Simulation summary

According to r²SCAN, RuPd5 (Cmmm, No. 65) has a N(E) within ~0.4 eV of EF of 1.486 states/eV per atom. At the SOGGA level, GaAlCo2Rh2Mn2 (P-4m2, No. 115) (1 + 1 superlattice) shows a N(E) within ~0.4 eV of EF of 0.596 states/eV per atom, a spin polarization ratio near the Fermi energy of 70.32 % and a maximum atom-resolved spin moment of 3.047 Bohr magnetons. According to r²SCAN, Fe2SiSe (Cmcm, No. 63) has a N(E) within ~0.4 eV of EF of 0.666 states/eV per atom, a spin polarization ratio near the Fermi energy of -22.05 % and a maximum atom-resolved spin moment of 2.684 Bohr magnetons. At the MS1 level, GaAlCo4Nb2 (P4/mmm, No. 123) (1 + 1 superlattice) shows a N(E) within ~0.4 eV of EF of 0.265 states/eV per atom, a spin polarization ratio near the Fermi energy of 74.38 % and a maximum atom-resolved spin moment of 1.162 Bohr magnetons. According to SOGGA, CoNiCuAl3 (Pmma) (2 + 2 superlattice) has a N(E) within ~0.4 eV of EF of 0.407 states/eV per atom, a spin polarization ratio near the Fermi energy of 0.98 % and a maximum atom-resolved spin moment of 0.192 Bohr magnetons. At the HSE level, LuY (P-6m2, No. 187) (1 + 1 superlattice) shows a N(E) within ~0.4 eV of EF of 1.380 states/eV per atom. According to BLYP, AgAu2RhMg4 (R-3m, No. 166) has a N(E) within ~0.4 eV of EF of 0.330 states/eV per atom. At the BEEF-vdW level, GdZn2Ge2 (I4/mmm) shows a N(E) within ~0.4 eV of EF of 0.665 states/eV per atom, a spin polarization ratio near the Fermi energy of -52.64 % and a maximum atom-resolved spin moment of 6.708 Bohr magnetons. At the r²SCAN level, Mo3V3Si2 (R32, No. 155) (1 + 1 superlattice) shows a N(E) within ~0.4 eV of EF of 0.464 states/eV per atom. According to GFN1-xTB (tight binding), 3R-NbS2 has a N(E) within ~0.4 eV of EF of 0.949 states/eV per atom. At the EV93 level, A15 Cr3Ge shows a N(E) within ~0.4 eV of EF of 0.762 states/eV per atom. At the HSE level, Ni2TeS6 (P-31m, No. 162) shows a N(E) within ~0.4 eV of EF of 0.428 states/eV per atom. According to GGA-PBEsol, W2B (Pbcn, No. 60) has a N(E) within ~0.4 eV of EF of 0.413 states/eV per atom. At the BLYP level, LaCuAuGaGe (Imm2) (1 + 1 superlattice) shows a N(E) within ~0.4 eV of EF of 0.378 states/eV per atom. According to EV93, ZnAuPt2Sr2Ba2 (P3m1, No. 156) (4 + 4 superlattice) (remark: doubtful: differences from other cells or methods may come from unequal k-meshes, smearings or other settings) has a N(E) within ~0.4 eV of EF of 0.706 states/eV per atom. According to GGA-PBEsol, Ag2Zn4NiFe (P4/mmm, No. 123) has a N(E) within ~0.4 eV of EF of 0.531 states/eV per atom, a spin polarization ratio near the Fermi energy of -26.76 % and a maximum atom-resolved spin moment of 2.240 Bohr magnetons.